Co2 Ni1 Pd1 (P2$_{1}$/m, no. 11), (100) biaxial strain, ε$_{∥}$ = +2%, ε$_{⊥}$ = 0 | GGA-PBEsol | net spin moment 1.1 μ_B/atom
F5 Li2 Mn1 (C2/c, no. 15), +2% uniaxial deformation along [010], cell otherwise fixed | GGA-PBEsol (remark: not the ground state) | average nearest-neighbor distance ⟨d$_{NN}$⟩ 1.883 angstrom | shortest center-to-vertex distance in the F coordination polyhedron 1.846 angstrom | maximum first-shell F–neighbour separation r$_{max}$ 2.254 angstrom
In2GaAsSb2 (Imm2), +3.6% biaxial strain in the (010) plane, other dimensions held | HSE | calculated band gap 0.0 eV
Ce1 S6 Sr2 W1 (P4/mmm, no. 123) | r²SCAN (remark: doubtful) | net spin moment 0.0 μ_B/atom